Computed values

4H-SiC (space group P63mc), F on C's site next to interstitial O, 4H polytype, charge +1, Cs symmetry, local vibrational mode: the only one, an asymmetric Si-O-Si stretch; r2SCAN meta-GGA; isotope shift of the harmonic wavenumber (¹⁸O in place of ¹⁶O at the defect's O): -41.2 cm-1
m-HfO2, carbon in an interstitial position, charge +2, C1 symmetry, local vibrational mode: the 3rd highest of 3, mostly of atoms other than the defect's C; r2SCAN meta-GGA (remark: its lab check passed, but had no case like this; may lie within the host's longitudinal optical band); isotope shift of the harmonic wavenumber (¹³C in place of ¹²C at the defect's C): -3.4 cm-1